Simulation summary

Task: estimate the TASK on r²SCAN geometries result for bulk InP (F-43m) in which 3.12% of the indium sites are occupied by zirconium (impurity density 6.1×10²⁰ cm⁻³) (periodic array of neutral dopants, at the undoped r2SCAN+rVV10 lattice, site symmetry -42m, no spin-orbit coupling) (remark: not checked against measurements; another form is close in energy, and other methods may prefer it).
Answer: mean energy of the second-lowest majority-spin Zr d level in the conduction band relative to the VBM 2.79 eV, bottom of the second-lowest majority-spin Zr d level in the conduction band above the valence band edge 2.48 eV, E$_{top}$ of the second-lowest majority-spin Zr d conduction-band level − E$_{VBM}$ 3.08 eV, electron occupancy of the next-to-lowest majority-spin Zr d level lying in the conduction band 0.0 % and Zr character of the second-lowest majority-spin Zr d resonance in the conduction band 32 %